DFT results

Q: What does r2SCAN+rVV10 give for Bi5S7 (space group #12)?
A: The electrons per atom (filled shells, Bi 6s) is 2.0, the band centre from the Fermi level (filled shells, Bi 6s) is -11.54 eV, the electrons per atom (filled shells, Bi 6p) is 2.2, the electrons per atom (filled shells, S 3p) is 4.7 and the band centre from the Fermi level (filled shells, S 3p) is -3.92 eV.

Task: estimate the r2SCAN shifted to the HSE06 gap result for RuGaAcO6 (space group #163).
Answer: refractive index at long wavelengths 2.50, electronic permittivity 6.24, refractive index at 589 nm 2.53, birefringence at long wavelengths 0.214, birefringence at 589 nm 0.345 and onset of direct absorption at 1 per μm 1.58 eV